| compound | space group | method | remark | result |
|---|---|---|---|---|
| Cr2Fe3Sn3 | Pmmm | SevenNet-0 (machine-learned potential) | without LO-TO splitting | highest phonon wavenumber at q = 0 (without LO–TO splitting) 223 cm^-1 |
| HgCd2S2Se | I4mm, #107 | MACE-MPA-0 (machine-learned potential) | - | compression modulus 64 GPa |
| C7H7FO4 | P-1, #2 | rVV10 | doubtful | directional harmonic mean hole mass ⟨1/mh*⟩⁻¹ 2.779 mₑ |
| BiGaO2S | P4mm, #99 | MACE-MPA-0 (machine-learned potential) | - | heat of formation -1.34 eV per atom |